DFT results

According to optB86b-vdW on r2SCAN geometries, La diffusion by exchange with a vacancy in orthorhombic RhSi (Pnma, orthorhombic) (replacing silicon, paired with a silicon vacancy, b the shortest and c the longest axis) (remark: not checked against measurements; may not be converged with the cell's size; the host rearranges differently round the pair and the lone vacancy) has an Eb(solute–vacancy), with Eb > 0 for attraction of 1.98 eV.